{"compound": "first transition state in the aqueous cleavage of the Si-O bond of Si(OH)2-O in the ring Si(OH)2O(SiH2O) (a cluster model of strained SiO2) by H2PO4⁻", "system": "3 further explicit waters, etchant at 1 mol/L, associative path; at this point: Si-O forms", "method": "B3LYP-D4/C-PCM", "Si–O distance to the leaving group [angstrom]": 1.690, "imaginary frequency magnitude [cm^-1]": 60, "length of the partially formed Si-O bond [angstrom]": 2.686, "entering group–reaction centre–leaving group angle [degrees]": 166}
{"compound": "second transition state in the aqueous cleavage of the Si-O bond of SiH2(GeH3)-OH (a cluster model of SiGe) by OH⁻", "system": "3 further explicit waters, etchant at 1 mol/L, associative path; at this point: Si-O breaks and H transfer", "method": "B3LYP-D4/C-PCM", "Si–O distance to the leaving group [angstrom]": 2.671, "imaginary frequency magnitude [cm^-1]": 56}
{"compound": "second transition state in the aqueous cleavage of the Si-O bond of Si(OSiH3)2(O⁻)-OSiH3 (a cluster model of SiO2 in an alkali) by F⁻", "system": "3 further explicit waters, etchant at 1 mol/L, associative path; at this point: Si-O forms and Si-O breaks", "method": "B3LYP-D4/C-PCM", "remark": "a structure keeps a stray imaginary mode; continuum solvation is poor at so high a charge", "Si–O distance to the leaving group [angstrom]": 2.290, "imaginary frequency magnitude [cm^-1]": 163}
{"compound": "first intermediate (IM1) of the aqueous Si(OH)2F-OSi(OH)3 + H3PO4 reaction (Si–O cleavage, SiO2 cluster model)", "system": "6 further explicit waters, etchant at 1 mol/L, associative path; at this point: adduct", "method": "B3LYP-D4/C-PCM", "Si–O distance to the leaving group [angstrom]": 1.637}